Simulation summary

the In2Ga2AlP5 (010) surface (#8) (7.9 Å thick film) was studied in r2SCAN meta-GGA, where its surface energy equals 0.8 J/m².

Within EAM (force field), the W (110) surface (9.0 Å thick film) is found to have a surface energy of 2.3 J/m². In the lab, W (bcc, Im-3m) shows a mean surface energy of 2.8 J/m².

Within DFT (PBE), the EuSrO2 (110) surface (#123) (7.7 Å thick film) is found to have a surface energy of 0.5 J/m².

the IrPtGeSi (100) surface (#31) (7.2 Å thick film) was studied in DFT (PBEsol), where its surface energy equals 1.9 J/m².

Within DFT (PBE), the HfSnO4 (100) surface (#65) (6.8 Å thick film) is found to have a surface energy of 0.7 J/m².

the MnP-type PdSi (001) surface (#62) (9.3 Å thick film) was studied in WC, where its surface energy equals 1.9 J/m².

the HfWN2 (11-20) surface (#187) (3.7 Å thick film) was studied in DFT (PBEsol), where its surface energy equals 1.7 J/m².

Within DFT (PBEsol), the TiSnSe (11-20) surface (#156) (8.4 Å thick film) is found to have a surface energy of 1.0 J/m².

Within AM05, the B1 PbS (001) surface (12.0 Å thick film) is found to have a surface energy of 0.1 J/m².

Within MACE-MPA-0 (machine-learned potential), the PtVSi (10-10) surface (#194) (14.6 Å thick film) is found to have a surface energy of 1.6 J/m².

the TiSi2O6 (001) surface (#15) (5.0 Å thick film) was studied in DFT (PBE), where its surface energy equals 1.8 J/m².

Within DFT (PBE), the (010) surface of InAl2As3 (Imm2) (12.4 Å film) is found to have a surface energy of 0.7 J/m².

the MgO (100) surface (#136) (8.3 Å thick film) was studied in rigid-ion Morse (force field), where its surface energy equals 0.9 J/m². As measured, MgO (Fm-3m) has a surface energy of 1.15 J/m² ((100) face, 293 K, effective fracture surface energy, may include plastic work, cleavage).

the marcasite-type RuTe2 (100) surface (8.0 Å thick film) was studied in DFT (PBEsol) (remark: doubtful: it includes the strain energy of another functional's geometry), where its surface energy equals 1.6 J/m².

The (010) surface of Ta2O5 (Cmmm) (19.7 Å film) was studied in DFT (PBEsol) (remark: doubtful: it includes the strain energy of another functional's geometry), where its surface energy equals 0.8 J/m².

Within SevenNet-l3i5+D3(BJ) (machine-learned potential), the Ga3AlAs2P2 (010) surface (#8) (9.8 Å thick film) is found to have a surface energy of 1.0 J/m².

Within PET-OMat-S (machine-learned potential), the r-TiAl2 (001) surface (18.1 Å thick film) is found to have a surface energy of 1.5 J/m².

the HfN (10-10) surface (#194) (5.4 Å thick film) was studied in SevenNet-0 (machine-learned potential), where its surface energy equals 1.9 J/m².

the CdS (11-20) surface (#194) (15.3 Å thick film) was studied in DFT (PBE), where its surface energy equals 0.3 J/m².

the NaYAsBr (11-20) surface (#160) (8.2 Å thick film) was studied in DFT-LDA, where its surface energy equals 0.8 J/m².

Within DFT (PBEsol), the (110) surface of Ni (Fm-3m) (4.9 Å film) is found to have a surface energy of 2.7 J/m². When Ni (Fm-3m) is measured, the mean surface energy is 1.86 J/m².

the InAlPAs (11-20) surface (#160) (12.2 Å thick film) was studied in PET-OMat-S (machine-learned potential), where its surface energy equals 0.5 J/m².

The (100) surface of NbReGe4 (C2/m) (12.4 Å film) was studied in DFT (PBEsol), where its surface energy equals 1.5 J/m².

the CdTaVO6 (010) surface (#8) (7.4 Å thick film) was studied in DFT (PBEsol), where its surface energy equals 0.8 J/m².